Calculated properties

At the r2SCAN level, the 193Ir Mössbauer spectrum of IrSr$_{2}$B$_{10}$ (space group Pbam) shows an Ir isomer shift δ (vs. Ir metal) of 0.95 mm/s.

According to r2SCAN, the 193Ir Mössbauer spectrum of NiIr2 (space group P-3m1) has an Ir isomer shift δ (vs. Ir metal) of 0.39 mm/s.